DFT results

r2SCAN+D3(BJ) predicts that Cs3TaO2S2 [Imm2] (remark: without LO-TO splitting) has a highest-frequency Γ mode without LO–TO splitting of 854 1/cm.

hybrid DFT (HSE06) gives monoclinic ordered Mg0.5Cd0.25Zn0.25S [#8] an E_form of -1.2 eV/atom.

evGW@r2SCAN predicts that beta-SeO2 (biaxially strained by -0.8% in the (001) plane) has a theoretical band-gap energy of 6.4 eV.

DFT (r2SCAN) gives Sr8BaLaZn2 [I4/mmm] a theoretical band-gap energy of 0.0 eV.